formula & symmetry & case & method & remark & result \\
\hline
Mg$_2$Zn$_5$O$_7$ & Imm2 & 29% unlike-species pairs, Imm2 ordering & rigid-ion Morse (force field) & without LO-TO splitting & highest-frequency Γ mode without LO–TO splitting 685 cm-1 \\
SnGeSi$_6$ & C2 & ordered C2 structure & hybrid DFT (HSE06) & - & calculated band gap 1.05 eV \\
Te$_4$As$_3$PS$_2$ & Cm & - & HSE06+D3(BJ) & - & calculated band gap 0.75 eV \\
C$_9$Cl$_5$N & P$\bar{1}$ & - & r2SCAN+D3(BJ) & - & volume per atom 17.2 Å³/atom \\